DFT results

Crystal, Space group, Case, Method, Remark, Average electron effective mass [mₑ], measured
SrSnHf2O6, P4/mmm, -, GGA-PBE, doubtful, 0.85, -
In5Sc3N8, P-42m, -, GGA-PBEsol, -, 0.25, -
HfTi2SiO8, Pm, -, LDA, doubtful: the differences between the cells may be largely numerical noise or rounding, 1.04, -
CdInAlO4, R3m, -, PBE+D3(BJ), -, 0.23, -
Ca2PbSnO6, Pmm2, -, GGA-PBEsol, -, 0.16, -
Rb2KInF6, Fm-3m, +2.4% biaxial strain in the (001) plane, GGA-PBE, -, 0.57, -
Na4Br3Cl, Pm-3m, under biaxial strain of -1% in the (001) plane, GGA-PBEsol, -, 0.32, -
Ge3Si3N8, Imm2, "biaxially strained by +3% in the (001) plane, cell otherwise fixed", LDA, -, 0.38, -
LiSrHfBiO6, F-43m, -, GGA-PBE, -, 0.37, -
Ga3AlIn2N6, P31m, -, LDA, -, 0.15, -
MgGe2Sn3O6, P4mm, -, vdW-DF-cx, -, 0.46, -
Mg2ZnHgSTe3, Pmm2, -, GGA-PBEsol, -, 0.11, -
6H-SiC, P63mc, -, WC, "doubtful: the k-points may have missed a band edge, or a crossing of bands", 0.49, electron mass 0.69 m_e (6H)
Pb2SnHfO6, P4/mmm, -, LDA, -, 0.27, -
Ca2PI, R-3m, +2.4% axial strain in the [11-20] direction, PBE+D3(BJ), doubtful, 0.44, -
Sn2HfTiO6, Amm2, -1.2% axial strain in the [001] direction, revPBE, -, 1.00, -